First-principles data

K on Ta's site in amorphous TaB2, mean over sites by r²SCAN (remark: not checked against measurements; a learned potential made the glass; only 2 sites gave a value; sites were chosen for an easy hop of the host's atom) => migration barrier into a neighboring Ta vacancy 0.88 eV
rhenium in place of an tantalum atom in amorphous Ta4N, mean across local environments, one per site by r²SCAN (remark: not checked against measurements; a learned potential made the glass; sites were chosen for an easy hop of the host's atom) => migration barrier into a neighboring Ta vacancy 1.65 eV
rhenium in place of an tantalum atom in amorphous TaC, mean across local environments, one per site by RPBE on r2SCAN geometries (remark: not checked against measurements; a learned potential made the glass; the electronic state varies in some hops; sites were chosen for an easy hop of the host's atom) => migration barrier into a neighboring Ta vacancy 1.40 eV, ΔQ relative to Ta self-diffusion (ΔEm − Eb, vacancy mechanism, Eb > 0 for attraction) 0.22 eV
platinum in place of an tantalum atom in amorphous Ta50N32O18, mean across local environments, one per site by RPBE on r2SCAN geometries (remark: not checked against measurements; a learned potential made the glass; other atoms move most in some hops; sites were chosen for an easy hop of the host's atom) => migration barrier into a neighboring Ta vacancy 2.75 eV
lithium in place of an tantalum atom in amorphous TaC, mean across local environments, one per site by RPBE on r2SCAN geometries (remark: not checked against measurements; a learned potential made the glass; other atoms move most in some hops; some hops don't start from their lowest state; only 2 sites gave a value; sites were chosen for an easy hop of the host's atom) => migration barrier into a neighboring Ta vacancy 0.14 eV, ΔQ relative to Ta self-diffusion (ΔEm − Eb, vacancy mechanism, Eb > 0 for attraction) -1.15 eV
boron in place of an tantalum atom in amorphous Ta50C25N25, mean across local environments, one per site by r²SCAN (remark: not checked against measurements; a learned potential made the glass; sites were chosen for an easy hop of the host's atom) => migration barrier into a neighboring Ta vacancy 1.10 eV